MgCaSrSbP (Cmc21, No. 36) was studied in HSE06, where its calculated lowest direct bandgap equals 1.50 eV, its calculated E_g^SOC equals 1.36 eV and its calculated minimum direct band gap with spin-orbit coupling equals 1.46 eV.
MnCs3O4 (Imm2, No. 44) was studied in HSE06, where its calculated lowest direct bandgap equals 3.79 eV.
Within r2SCAN+rVV10, PaInBr6 (C2/m, No. 12) is found to have a calculated lowest direct bandgap of 1.44 eV and a calculated E_g^SOC of 1.29 eV.
WCoSr2O6 (P-1, No. 2) was studied in HSE06, where its calculated lowest direct bandgap equals 3.41 eV and its calculated E_g^SOC equals 3.17 eV.
LiPdI4O12 (P-1, No. 2) was studied in HSE06, where its calculated lowest direct bandgap equals 2.36 eV.
La2O6S (C2/c, No. 15) was studied in HSE06, where its calculated lowest direct bandgap equals 6.97 eV and its calculated E_g^SOC equals 6.81 eV. In the lab, it shows a band gap of 5.3 eV (monoclinic).
InMgLiF6 (P42nm, No. 102) was studied in HSE06, where its calculated lowest direct bandgap equals 7.63 eV and its calculated E_g^SOC equals 7.63 eV.
AgCrSe2O6 (Pna21, No. 33) was studied in r2SCAN+U, where its calculated lowest direct bandgap equals 2.66 eV.
Ag2BaSiTe3Se (P1, No. 1) was studied in HSE06, where its calculated lowest direct bandgap equals 0.52 eV, its calculated E_g^SOC equals 0.55 eV and its calculated minimum direct band gap with spin-orbit coupling equals 0.55 eV.
Within HSE06, Cs2KCu2Cl6 (C2/m) is found to have a calculated lowest direct bandgap of 0.39 eV.
Pb6BP5O20 (P-4, No. 81) was studied in r2SCAN, where its calculated lowest direct bandgap equals 4.22 eV and its calculated E_g^SOC equals 3.84 eV.
YbLaS3 (Pnma, No. 62) was studied in HSE06, where its calculated lowest direct bandgap equals 2.08 eV.
Within HSE06, Cr2FeBaO8 (P-1, No. 2) is found to have a calculated lowest direct bandgap of 1.63 eV.
cubic BaCl2 (Fm-3m, No. 225) was studied in HSE06, where its calculated lowest direct bandgap equals 6.94 eV and its calculated E_g^SOC equals 6.92 eV.
ZrPdBi2O6 (C2, No. 5) was studied in HSE06, where its calculated lowest direct bandgap equals 2.78 eV, its calculated E_g^SOC equals 2.47 eV and its calculated minimum direct band gap with spin-orbit coupling equals 2.63 eV.
Rh3LiK2F12 (R-3m, No. 166) was studied in r2SCAN, where its calculated lowest direct bandgap equals 1.75 eV.
PtK6As2 (R-3m, No. 166) was studied in HSE06, where its calculated lowest direct bandgap equals 0.40 eV, its calculated E_g^SOC equals 0.28 eV and its calculated minimum direct band gap with spin-orbit coupling equals 0.28 eV.
Sc2PdBaSe4 (Cmcm, No. 63) was studied in HSE06, where its calculated lowest direct bandgap equals 1.14 eV and its calculated E_g^SOC equals 1.04 eV.
half-Heusler HfPtGe (F-43m) was studied in HSE06, where its calculated lowest direct bandgap equals 1.98 eV, its calculated E_g^SOC equals 1.38 eV and its calculated minimum direct band gap with spin-orbit coupling equals 1.82 eV.
Within HSE06, PtZnEu2Ba2O8 (Pnma, No. 62) is found to have a calculated lowest direct bandgap of 2.81 eV.
Within HSE06, Sr6BP5O20 (I-4c2, No. 120) is found to have a calculated lowest direct bandgap of 6.61 eV and a calculated E_g^SOC of 6.59 eV.
Within HSE06, CuYBaSe3 (P21/m, No. 11) is found to have a calculated lowest direct bandgap of 1.48 eV and a calculated E_g^SOC of 1.47 eV.
FeCu2F9 (P-3m1, No. 164) was studied in HSE06, where its calculated lowest direct bandgap equals 3.10 eV.
PdRbCsH2 (R3m, No. 160) was studied in HSE06, where its calculated lowest direct bandgap equals 2.86 eV and its calculated E_g^SOC equals 2.66 eV.